Computed values

crystal  symmetry  theory  atomic volume [Å³/atom]
KLi2Au3P2  R-3m  r2SCAN  21.6
Pt₂RhZn₃  P4/mmm, No. 123  r2SCAN  13.8